Calculated properties

Calculations on Cl$_{2}$HLa in P6$_{3}$/mmc with HSE06+D3(BJ) yield a calculated E$_{g}$ (direct) of 5.667 eV.
Calculations on ordered Ga$_{0.5}$Al$_{0.5}$P$_{0.75}$Sb$_{0.25}$ in R3m (+6.75% shear strain between [0001] and [1-100]) with GW (G0W0@HSE06) yield a calculated E$_{g}$ (direct) of 1.292 eV.
Calculations on PH4Br in P4/nmm with HSE06+D3 yield a calculated E$_{g}$ (direct) of 5.470 eV.
Measurements on unstrained WO3 (P21/c) find a smallest direct gap of 3.5 eV (direct optical gap, photoelectrochemical). Calculations on tetragonal tungsten trioxide in P4/ncc (+3% uniaxial strain along [110]) with HSE06 hybrid DFT yield a calculated E$_{g}$ (direct) of 1.704 eV, a total energy per atom referenced to zero strain of 13.80 meV atom⁻¹ and a stress along the uniaxial loading direction (positive for tension) of 12.51 GPa.